cubic aluminum antimonide (AlSb) (F4̄3m), Ir_{Al} defect by DD-RSH-CAM -> nearest-neighbor Ir-Sb distance (charge state +2) 2.56 Å, off-center displacement of Ir (charge state +2) 0.09 Å, nearest-neighbor Ir-Sb distance (charge state +1) 2.57 Å, off-center displacement of Ir (charge state +1) 0.03 Å, nearest-neighbor Ir-Sb distance (charge state 0) 2.54 Å, off-center displacement of Ir (charge state 0) 0.26 Å